Compound & Symmetry & Case & Functional & Result \\
\hline
ScGaTa2O8 & Imm2 & at 2.5 GPa & DFT (PBE) & maximum distance from Ta to its first-shell neighbors 2.076 angstrom; volume strain ε$_V$ -1.237 % \\
orthorhombic CuTaS$_3$ & Pnma & biaxial ε$_∥$ = +1%, (001) plane & DFT (PBEsol) & maximum distance from Ta to its first-shell neighbors 2.764 angstrom; relative change in the (001) interplanar spacing -0.791 % \\
Li5TaO5 & C2/m & -0.8% uniaxial strain along [100] & DFT (PBE) & maximum distance from Ta to its first-shell neighbors 2.016 angstrom; average strain perpendicular to the loading direction 0.134 % \\
monoclinic TaWTiN$_3$ & Cm & uniaxial [010] strain of -0.5% & DFT (PBE) & maximum distance from Ta to its first-shell neighbors 2.213 angstrom; average strain perpendicular to the loading direction 0.108 % \\
orthorhombic TaNbO$_5$ & Pmc2$_1$ & biaxial ε$_∥$ = -1.5%, (001) plane & r2SCAN meta-GGA & maximum distance from Ta to its first-shell neighbors 2.046 angstrom; relative change in the (001) interplanar spacing 0.975 % \\
monoclinic Ta$_3$NbC$_4$ & C2/m & uniaxial [010] strain of -0.8% & r2SCAN meta-GGA & maximum distance from Ta to its first-shell neighbors 2.237 angstrom; average strain perpendicular to the loading direction 0.190 % \\
TaNbP2 & Cm & +0.8% biaxial strain in the (010) plane & DFT (PBEsol) & maximum distance from Ta to its first-shell neighbors 2.532 angstrom; relative change in the (010) interplanar spacing -0.667 % \\
monoclinic TaVO$_5$ & P2$_1$/m & uniaxial [100] strain of -0.5% & DFT (PBEsol) & maximum distance from Ta to its first-shell neighbors 2.226 angstrom; average strain perpendicular to the loading direction 0.081 % \\
orthorhombic ScTaNb$_2$Mn$_2$ & Imm2 & at 15 gigapascals & DFT (PBEsol) & maximum distance from Ta to its first-shell neighbors 3.088 angstrom; volume strain ε$_V$ -6.857 % \\
monoclinic TaNb$_3$W$_4$Mo$_4$ & Cm & uniaxial [100] strain of +3% & DFT (PBE) & maximum distance from Ta to its first-shell neighbors 2.839 angstrom; average strain perpendicular to the loading direction -0.911 % \\
B-ditantalum pentoxide & - & at 2 gigapascals & r2SCAN meta-GGA & maximum distance from Ta to its first-shell neighbors 2.147 angstrom; volume strain ε$_V$ -1.508 % \\
LaO$_8$ScTa$_2$ & Cm, no. 8 & -0.75% biaxial strain parallel to (001) & DFT (PBEsol) & maximum distance from Ta to its first-shell neighbors 2.157 angstrom; relative change in the (001) interplanar spacing 0.495 % \\
orthorhombic Ta$_6$NbC$_7$ & Immm & biaxial ε$_∥$ = -2%, (010) plane & r2SCAN meta-GGA & maximum distance from Ta to its first-shell neighbors 2.248 angstrom; relative change in the (010) interplanar spacing 0.590 % \\
orthorhombic TiTaSi$_4$ & F222 & biaxial ε$_∥$ = -4.5%, (001) plane & DFT (PBE) & maximum distance from Ta to its first-shell neighbors 2.693 angstrom; relative change in the (001) interplanar spacing 1.984 % \\
monoclinic LaYTa$_2$O$_8$ & P2 & biaxial ε$_∥$ = +2.4%, (001) plane & DFT (PBE) & maximum distance from Ta to its first-shell neighbors 2.232 angstrom; relative change in the (001) interplanar spacing -1.613 % \\
HfTa2NbO8 & Imm2 & -2% uniaxial strain along [010] & r2SCAN meta-GGA & maximum distance from Ta to its first-shell neighbors 2.081 angstrom; average strain perpendicular to the loading direction 0.497 % \\
monoclinic Ta$_3$WC$_4$ & C2/c & uniaxial [100] strain of -0.8% & DFT-LDA & maximum distance from Ta to its first-shell neighbors 2.232 angstrom; average strain perpendicular to the loading direction 0.216 % \\
orthorhombic TaMo$_3$Se$_8$ & Imm2 & biaxial ε$_∥$ = +1%, (010) plane & PBE+D3(BJ) & maximum distance from Ta to its first-shell neighbors 2.574 angstrom; relative change in the (010) interplanar spacing -0.421 % \\
monoclinic TaMoPt$_4$Si$_6$ & Pm & uniaxial [001] strain of +1.6% & DFT (PBE) & maximum distance from Ta to its first-shell neighbors 3.007 angstrom; average strain perpendicular to the loading direction -0.445 % \\
orthorhombic ZrTaTi$_2$Si$_4$ & Cmmm & biaxial ε$_∥$ = -2.25%, (001) plane & DFT (PBEsol) & maximum distance from Ta to its first-shell neighbors 2.844 angstrom; relative change in the (001) interplanar spacing 2.579 % \\
TaNi3 & Pmmn & - & DFT (PBE) & maximum distance from Ta to its first-shell neighbors 2.641 angstrom \\
Ta4WTi2C7 & Cm & -2.4% biaxial strain in the (001) plane & r2SCAN meta-GGA & maximum distance from Ta to its first-shell neighbors 2.237 angstrom; relative change in the (001) interplanar spacing 1.528 % \\
Ta2WCN2 & Amm2 & - & DFT (PBE) & maximum distance from Ta to its first-shell neighbors 2.187 angstrom \\
monoclinic Ta$_2$W$_2$Mo$_3$ & C2/m & biaxial ε$_∥$ = -2.4%, (001) plane & r2SCAN meta-GGA & maximum distance from Ta to its first-shell neighbors 2.866 angstrom; relative change in the (001) interplanar spacing 3.083 % \\
orthorhombic Ta$_2$TiMoS$_8$ & Pmm2 & biaxial ε$_∥$ = -0.5%, (010) plane & r2SCAN+D3(BJ) & maximum distance from Ta to its first-shell neighbors 2.471 angstrom; relative change in the (010) interplanar spacing 0.105 % \\
orthorhombic TaNbN$_2$ & Pmma & uniaxial [010] strain of -0.5% & r2SCAN meta-GGA & maximum distance from Ta to its first-shell neighbors 2.211 angstrom; average strain perpendicular to the loading direction 0.125 % \\
orthorhombic TiTaCo$_3$Al$_3$ & Pmm2 & at 6 gigapascals & DFT (PBEsol) & maximum distance from Ta to its first-shell neighbors 2.754 angstrom; volume strain ε$_V$ -3.192 % \\
orthorhombic NaTaO3 & Pnma & -2% uniaxial strain along [001] & DFT (PBE) & maximum distance from Ta to its first-shell neighbors 2.001 angstrom; average strain perpendicular to the loading direction 0.347 % \\
M'-yttrium orthotantalate & - & biaxial ε$_∥$ = -1%, (100) plane & DFT (PBEsol) & maximum distance from Ta to its first-shell neighbors 2.193 angstrom; relative change in the (100) interplanar spacing 0.677 % \\
monoclinic NbTaV$_2$O$_8$ & Pm & biaxial ε$_∥$ = +0.5%, (001) plane & DFT (PBE) & maximum distance from Ta to its first-shell neighbors 2.150 angstrom; relative change in the (001) interplanar spacing -0.587 % \\
TaW2 & Fmmm & +1% uniaxial strain along [100] & DFT (PBEsol) & maximum distance from Ta to its first-shell neighbors 2.786 angstrom; average strain perpendicular to the loading direction -0.290 % \\
orthorhombic TaMn$_3$Zn$_4$ & Cmmm & - & DFT (PBEsol) & maximum distance from Ta to its first-shell neighbors 2.777 angstrom \\